According to ωB97M-V/SMD//B3LYP-D4, the first transition state in the aqueous cleavage of the Si-Si bond of SiH-Si at a corner of a ten-atom cage cut from silicon and capped with H, as on a (111) face (a cluster model of silicon) by NH2O⁻ (3 further explicit waters, etchant at 1 mol/L, associative path; at this point: Si-O forms) has a Wiberg bond order between the central Si and the leaving Si of 0.98, an intrinsic atomic orbital partial charge on the central silicon atom of 0.14 e, a leaving-silicon IAO charge of 0.23 e and a Si-O Wiberg bond order (forming bond) of 0.11. According to ωB97M-V/SMD//B3LYP-D4, the second transition state in the aqueous cleavage of the Si-Si bond of SiH2-SiH2 in the ring SiH2(SiH2)5 (a cluster model of amorphous silicon) by HF (3 further explicit waters, etchant at 1 mol/L, associative path; at this point: Si-Si breaks and H transfer) has a Wiberg bond order between the central Si and the leaving Si of 0.09, an intrinsic atomic orbital partial charge on the central silicon atom of 0.89 e and a leaving-silicon IAO charge of -0.19 e. At the ωB97M-V/SMD//B3LYP-D4 level, the first transition state in the aqueous cleavage of the Si-Si bond of SiH2F-SiH3 (a cluster model of silicon) by HF with H3O⁺ (3 further explicit waters, etchant at 1 mol/L, its parts already together, associative path; at this point: Si-F forms and H transfer) shows a Wiberg bond order between the central Si and the leaving Si of 0.97, an intrinsic atomic orbital partial charge on the central silicon atom of 0.90 e, a leaving-silicon IAO charge of 0.35 e and a Si-F Wiberg bond order (forming bond) of 0.22. At the ωB97M-V/SMD//B3LYP-D4 level, the first transition state in the aqueous cleavage of the Si-Si bond of SiF-Si at a corner of a ten-atom cage cut from silicon and capped with H, as on a (111) face (a cluster model of silicon) by F⁻ with NH4⁺ (3 further explicit waters, etchant at 1 mol/L, its parts already together, associative path; at this point: Si-F forms) shows a Wiberg bond order between the central Si and the leaving Si of 0.95, an intrinsic atomic orbital partial charge on the central silicon atom of 0.71 e, a leaving-silicon IAO charge of 0.19 e and a Si-F Wiberg bond order (forming bond) of 0.20. At the ωB97M-V/SMD//B3LYP-D4 level, the second transition state in the aqueous cleavage of the Si-Si bond of Si(OH)3-SiH2PH2 (a cluster model of phosphorus-doped silicon) by OH⁻ (3 further explicit waters, etchant at 1 mol/L, associative path; at this point: Si-Si breaks) shows a Wiberg bond order between the central Si and the leaving Si of 0.41, an intrinsic atomic orbital partial charge on the central silicon atom of 1.77 e and a leaving-silicon IAO charge of -0.09 e. At the ωB97M-V/SMD//B3LYP-D4 level, the second transition state in the aqueous cleavage of the Si-Si bond of Si(SiH3)(OH)2-SiH3 (a cluster model of silicon) by water (1 further explicit water, in pure water, associative path; at this point: Si-Si breaks and H transfer) shows a Wiberg bond order between the central Si and the leaving Si of 0.26, an intrinsic atomic orbital partial charge on the central silicon atom of 1.43 e and a leaving-silicon IAO charge of -0.22 e. According to ωB97M-V/SMD//B3LYP-D4, the second transition state in the aqueous cleavage of the Si-Si bond of SiH(OSiH3)(SiH3)-SiH3 (a cluster model of silicon's native oxide) by HF2⁻ with NH4⁺ (3 further explicit waters, etchant at 1 mol/L, its parts already together, associative path; at this point: Si-Si breaks) has a Wiberg bond order between the central Si and the leaving Si of 0.26, an intrinsic atomic orbital partial charge on the central silicon atom of 1.17 e and a leaving-silicon IAO charge of -0.19 e. According to ωB97M-V/SMD//B3LYP-D4, the first intermediate in the aqueous cleavage of the Si-Si bond of SiH2-Si on an edge of a ten-atom cage cut from silicon and capped with H, as on a (100) face (a cluster model of silicon) by NH2O⁻ (3 further explicit waters, etchant at 1 mol/L, associative path; at this point: adduct) has a Wiberg bond order between the central Si and the leaving Si of 0.94, an intrinsic atomic orbital partial charge on the central silicon atom of 0.53 e, a leaving-silicon IAO charge of -0.03 e and a Wiberg bond order (WBO) of the new silicon–oxygen bond of 0.38. At the ωB97M-V/SMD//B3LYP-D4 level, the second intermediate in the aqueous cleavage of the Si-Si bond of SiH-Si at a corner of a ten-atom cage cut from silicon and capped with H, as on a (111) face (a cluster model of silicon) by NH2O⁻ (3 further explicit waters, etchant at 1 mol/L, associative path; at this point: with the bond broken and a new group on the center) shows a Wiberg bond order between the central Si and the leaving Si of 0.09, an intrinsic atomic orbital partial charge on the central silicon atom of 0.66 e, a leaving-silicon IAO charge of -0.28 e and a Wiberg bond order (WBO) of the new silicon–oxygen bond of 0.67. At the ωB97M-V/SMD//B3LYP-D4 level, the second transition state in the aqueous oxidation of the Si-Si bond of Si(SiH3)F2-SiH3 (a cluster model of silicon) by H2O2 (1 further explicit water, etchant at 1 mol/L, multistep oxidation; at this point: H transfer) shows a Wiberg bond order between the central Si and the leaving Si of 0.92, an intrinsic atomic orbital partial charge on the central silicon atom of 1.14 e and a leaving-silicon IAO charge of 0.31 e. According to ωB97M-V/SMD//B3LYP-D4, first TS, Si-Si cleavage of Si(OH)₃-SiH₂F (Si cluster) by HF, aq. (3 further explicit waters, etchant at 1 mol/L, associative path; at this point: Si-F forms and 2 H transfers) has a Wiberg bond order between the central Si and the leaving Si of 0.85, an intrinsic atomic orbital partial charge on the central silicon atom of 1.54 e, a leaving-silicon IAO charge of 0.77 e and a Si-F Wiberg bond order (forming bond) of 0.31. According to ωB97M-V/SMD//B3LYP-D4, the aqueous-phase intermediate of the oxidation of Si(SiH₃)(OH)₂-SiH₃, a silicon cluster model, at its Si-Si bond by the HO₂⁻ anion (6 further explicit waters, etchant at 1 mol/L, multistep oxidation; at this point: adduct) has a Wiberg bond order between the central Si and the leaving Si of 0.83, an intrinsic atomic orbital partial charge on the central silicon atom of 1.19 e and a leaving-silicon IAO charge of 0.26 e. At the ωB97M-V/SMD//B3LYP-D4 level, the first transition state in the aqueous oxidation of the Si-Si bond of SiHF2-SiH3 (a cluster model of silicon) by H2O2 with HF (3 further explicit waters, etchant at 1 mol/L, its parts already together, multistep oxidation; at this point: Si-O forms and H transfer) shows a Wiberg bond order between the central Si and the leaving Si of 0.91, an intrinsic atomic orbital partial charge on the central silicon atom of 1.30 e, a leaving-silicon IAO charge of 0.31 e and a Si-O Wiberg bond order (forming bond) of 0.38. At the ωB97M-V/SMD//B3LYP-D4 level, the first transition state in the aqueous cleavage of the Si-Si bond of SiF-Si at a corner of a ten-atom cage cut from silicon and capped with H, as on a (111) face (a cluster model of silicon) by OH⁻ with N(CH3)4⁺ (3 further explicit waters, etchant at 1 mol/L, its parts already together, associative path; at this point: Si-O forms) shows a Wiberg bond order between the central Si and the leaving Si of 0.93, an intrinsic atomic orbital partial charge on the central silicon atom of 0.61 e, a leaving-silicon IAO charge of 0.17 e and a Si-O Wiberg bond order (forming bond) of 0.06. According to ωB97M-V/SMD//B3LYP-D4, the first transition state in the aqueous cleavage of the Si-Si bond of Si(NH2)3-SiH3 (a cluster model of silicon-rich nitride) by OH⁻ (3 further explicit waters, etchant at 1 mol/L, associative path; at this point: Si-O forms) has a Wiberg bond order between the central Si and the leaving Si of 0.90, an intrinsic atomic orbital partial charge on the central silicon atom of 1.36 e, a leaving-silicon IAO charge of 0.30 e and a Si-O Wiberg bond order (forming bond) of 0.16. According to ωB97M-V/SMD//B3LYP-D4, the first intermediate in the aqueous oxidation of the Si-Si bond of SiF3-SiH3 (a cluster model of silicon) by H2O2 with F⁻ (3 further explicit waters, etchant at 1 mol/L, its parts already together, multistep oxidation; at this point: adduct) has a Wiberg bond order between the central Si and the leaving Si of 0.90, an intrinsic atomic orbital partial charge on the central silicon atom of 1.68 e and a leaving-silicon IAO charge of 0.27 e. At the ωB97M-V/SMD//B3LYP-D4 level, the transition state in the aqueous oxidation of the Si-Si bond of SiH2(SiH3)-SiH3 (a cluster model of silicon) by H2O2 (no further explicit waters, etchant at 1 mol/L, one-step oxidation; at this point: 2 Si-O bonds form, Si-Si breaks and O-O breaks) shows a Wiberg bond order between the central Si and the leaving Si of 0.95, an intrinsic atomic orbital partial charge on the central silicon atom of 0.18 e, a leaving-silicon IAO charge of 0.49 e and a Si-O Wiberg bond order (forming bond) of 0.05.